DFT results

formula  space group  system  method  electron affinity [eV]
HfZr3S2Se4Te2  -  sheet  HSEsol  4.89
C2GeSi2Sn (11-20)  P3m1  7.0 Å film  DFT-PBEsol  4.30
Na2Te (110)  Fm-3m  12.9 Å film  revPBE+D3(BJ)  2.43
AgCuCl2  P3m1  (11-20) surface, 7.9 Å film  PBE+D3  4.09